First-principles data

Compound, Space group, System, Functional, Shortest S-W interatomic distance [Å], Shortest S-C interatomic distance [Å], off-center displacement of S from the vacancy at the nearest ideal C site [Å]
WC, P-6m2, "interstitial S, most stable site, S takes a site of C and pushes that atom out, S next to 6 W and 9 C, host C displaced off the lattice sites", r2SCAN meta-GGA, 2.31, 2.86, 0.05